Simulation summary

Formula	Case	Theory	Remark	Result
amorphous SiO2 with 4.1 OH/nm²	dimethylbis(methylcyclopentadienyl)hafnium adsorbed on a full inhibitor layer of bis(dimethylamino)dimethylsilane (bound by SiMe2(NMe2)2 + H* → SiC4H12N* + C2H7N; 2.1 per nm²), less one molecule per cell,, 1.45 nm² slab cell, gas phase at 10 Pa	transition-state theory on r2SCAN+rVV10	not checked against measurements; one patch of a glass that a learned potential made; the reference layer relaxed to a lower form; the slab has a lower form; with estimated vibrations	lg θeq for molecular adsorption at 250 °C, with no reactions considered -7.0
bare tungsten(110)	MoCl5 adsorbed on a full inhibitor layer of 3-hexyne (bound by hexyne → C6H9* + ½ H2; 3.4 per nm²), 1.48 nm² slab cell, gas phase at 10 Pa	transition-state theory on rev-vdW-DF2//r2SCAN+rVV10	not checked against measurements; each molecule is taken to wait as the bound ion; the adsorbed precursor is ionized, so this holds only at about one per cell; with estimated vibrations	lg θeq for molecular adsorption at 400 °C, with no reactions considered -4.6
amorphous Si3N4 with 4.3 NH2 and 4.3 NH per nm²	tetrakis(dimethylamido)hafnium adsorbed on a full inhibitor layer of trichloro(propyl)silane (bound by Si(nPr)Cl3 + H* → SiC3H7Cl2* + HCl; 2.6 per nm²), less one molecule per cell,, 1.16 nm² cell, gas at 10 Pa	transition-state theory on r2SCAN+rVV10	not checked against measurements; a better pose may have been missed; one patch of a glass that a learned potential made; the slab has a lower form; with estimated vibrations	lg θeq for molecular adsorption at 250 °C, with no reactions considered -10.0
clean TiN(100)	tricarbonyl(2,3-dimethylbutadiene)ruthenium adsorbed on a full inhibitor layer of ethanol (bound by EtOH → C2H5O* + ½ H2; 6.7 per nm²), less one molecule per cell,, 1.78 nm² slab cell, gas phase at 10 Pa	transition-state theory on rev-vdW-DF2//r2SCAN+rVV10	not checked against measurements; its electronic state is in doubt; with estimated vibrations	lg θeq for molecular adsorption at 250 °C, with no reactions considered -10.5
bare ruthenium(0001)	(2,4-dimethylpentadienyl)(ethylcyclopentadienyl)ruthenium adsorbed on a full inhibitor layer of butanethiol (bound by BuSH → C4H9S* + ½ H2; 5.7 per nm²), 1.57 nm² slab cell, gas phase at 10 Pa	transition-state theory on optB88-vdW//r2SCAN+rVV10	not checked against measurements; with estimated vibrations	lg θeq for molecular adsorption at 250 °C, with no reactions considered -9.1